We ran r²SCAN+rVV10 on the etch step *IrO + *O → IrO2(g) (the Ir is an adatom, and takes O from the terrace) on Ir(111) with 3.9×10¹⁴ O/cm² on its terrace (cell area 1.02 nm²) (remark: not checked against measurements; a structure isn't fully relaxed) and found that its ΔE_reaction (product adsorbed, most stable form found) is -0.17 eV.

We ran r²SCAN+rVV10//rev-vdW-DF2 on Ru(acac)3(ad) → Ru(CH3C(O)CHC(CH2)O)(acac)2(ad) + H(ad) at the ruthenium (10-15) surface (acac: acetylacetonate) (remark: this method puts whole depositions too far uphill) and found that its ΔE_rxn (species adsorbed separately) is -0.89 eV.